Computed values

1. SnSe2 (tin(IV) selenide), gallium substitutional on tin in a sheet, 1 of 12 replaced: GGA-PBEsol work function 5.98 eV
2. W4Mo3 [I4/mmm], (101) surface, 9.3 Å film: DFT-LDA work function 3.75 eV
3. NbTaC [P3m1], (11-20) surface, 7.8 Å film: r²SCAN work function 3.45 eV
4. Ni2InSb [Pmn21], (100) facet, film thickness 3.8 Å: r²SCAN work function 4.35 eV
5. PtPdSi2 [Pmn21], (100) facet, film thickness 3.5 Å: GGA-PBE work function 4.84 eV
6. MnAlGe (manganese aluminum germanide), (100)-cut slab, roughly 10 angstroms thick: PBE+rVV10L work function 4.63 eV
7. CoCu [P-6m2], (11-20) surface, 5.0 Å film: GGA-PBE work function 4.42 eV
8. L12-ordered Au3Ag, (111) facet, film thickness 7.0 Å: r²SCAN work function 5.05 eV
9. L10 NiFe [P4/mmm], (101) surface, 6.1 Å film: RPBE work function 4.56 eV
10. Rb2SbCl6 [Fm-3m], (111) facet, film thickness 5.8 Å: r²SCAN+rVV10 work function 5.21 eV
11. Ru3Ga4 [C2/m], (001) facet, film thickness 9.6 Å: r²SCAN work function 4.25 eV
12. Ba2LiOsO6 [Fm-3m], (110) facet, film thickness 11.4 Å: GGA-PBEsol work function 4.19 eV
13. NbWSi4, (100)-cut slab, film thickness ca. 8 Å, Miller indices {001} in the underlying tetragonal lattice, Ge substitution at the outermost Si positions: GGA-PBEsol work function 4.41 eV
14. Fe2O3 [R-3c], (0001) surface, 8.9 Å film: GGA-PBE work function 3.96 eV [measured: work function = 5.4 eV (α, single crystal, (0001) face, polished and annealed)]
15. Ru [Fm-3m], (311) surface, 4.6 Å film: GGA-PBE work function 4.66 eV [measured: Ru (hcp, P63/mmc): work function = 4.7 eV]
16. CuSnO2 [P4mm], isolated sheet, 2L: rev-vdW-DF2 (remark: doubtful) work function 5.29 eV